clean (110) surface of molybdenum, band of the antisymmetric Si-C stretch of CH3 bonded to Mo and Si (one mode per cell) at the reacting site before the step F* + SiMe3* → SiMe3F (earlier: SiMe3F dissociates at its bond to F), 1.1 nm² supercell
functional: DFT (PBEsol)
remark: such values missed their lab check in r2SCAN+rVV10
band position (harmonic approximation): 634 cm⁻¹

shorted FeCAP made of (001)-oriented Pca21 Hf$_{0.5}$Zr$_{0.5}$O$_2$ and Mo(110) electrodes, 8 cation planes thick, ordered alloy, bcc Mo strained to fit the film, abrupt single-domain model, polarization counted from cubic fluorite, with Al in place of the metal of the electrode's first plane at its top interface, polarized away from the top interface, at the interface that the polarization points away from
functional: r2SCAN+rVV10
remark: not checked against measurements; an electrode reconstructed
Zr(film)–Al(electrode) contacts per unit interface area: 8.8 per nm²
closest Zr(film)···Al(electrode) contact: 2.97 Å
mean separation of film Zr and electrode Al atoms in contact across the interface: 3.16 Å

B at the Ru(0001)/TiN(001) coincidence interface, one impurity atom per 1.01 nm², near-coincidence match of 16:11 surface cells, in-plane rotation 4.3°, misfit accommodated by straining TiN 3.1% and -0.2%
functional: DFT (r2SCAN)
remark: not checked against measurements; an idealized interface, with no sites tried inside the TiN
solute binding energy at the most stable site relative to an interstitial site in bulk Ru, negative if bound: -1.57 eV

hydroxylated (101) face of α-cristobalite SiO$_2$ with 4.9 OH nm⁻² present as single silanols, band of the C-H stretch of CH bonded to two C and Ru (5 modes per cell) at the reacting site before the step O-Ru(C5H5)(CO)2* + H2O → O-Ru(OH)(CO)2* + CpH (earlier: RuCpEt(CO)2 binds at O-H and loses Et as C2H6), 1.6 nm² supercell
functional: r2SCAN+rVV10
remark: such values missed their lab check in r2SCAN+rVV10
minimum harmonic wavenumber among the band's modes: 3217 cm⁻¹
harmonic vibrational frequency of the band's highest mode: 3245 cm⁻¹

H$_3$PO$_4$-induced splitting of the Si–N bond in a water-solvated silicon nitride cluster (SiF$_3$-NHSiH$_3$), no additional explicit waters, 1 M etchant, associative pathway
functional: LC-ωPBE-D3(BJ)/SMD//B3LYP-D4
remark: this method missed its lab check; ωB97M-V's Si-N barriers are far below those from measured etch rates
Δ‡G at 25 °C (greatest increase from the reactants or any preceding local minimum): 41.5 kJ mol⁻¹
log10 k (Eyring, per bond, k in s⁻¹, 25 °C, 1 M etchant): 5.5

Ge (germanium) (Fd$\bar{3}$m), ordered alloy with S substituting for 1 of 16 Ge atoms, neutral Ge$_{15}$S supercell, space group F$\bar{4}$3m
functional: RPBE
mean lattice parameter ⟨a⟩ (host-cell basis): 5.853 Å

the reaction 1/3 AlH3(N(CH3)3)(g) + 1/4 [CuCl]4(g) → Cu(s) + 1/3 AlCl3(g) + 1/3 N(CH3)3(g) + 1/2 H2(g)
functional: r2SCAN+rVV10//rev-vdW-DF2
remark: this method missed its lab check, putting depositions too far uphill
ΔE$_{elec}$ of reaction: -1.26 eV
reaction free energy ΔG(T = 200 °C, p$_i$ = 1 bar for each gas): -1.56 eV
reaction free energy ΔG(T = 300 °C, p$_i$ = 1 bar for each gas): -1.62 eV
reaction free energy ΔG(T = 400 °C, p$_i$ = 1 bar for each gas): -1.68 eV

the reaction Ru(EtCp)(dmpd)(g) + 25 H2O(g) → Ru(s) + 11 CO2(g) + 3 CO(g) + 35 H2(g), dmpd: 2,4-dimethylpentadienyl
functional: r2SCAN+rVV10//rev-vdW-DF2
remark: this method missed its lab check, putting depositions too far uphill
ΔE$_{elec}$ of reaction: 18.99 eV
reaction free energy ΔG(T = 200 °C, p$_i$ = 1 bar for each gas): 0.22 eV
reaction free energy ΔG(T = 300 °C, p$_i$ = 1 bar for each gas): -2.36 eV
reaction free energy ΔG(T = 400 °C, p$_i$ = 1 bar for each gas): -5.03 eV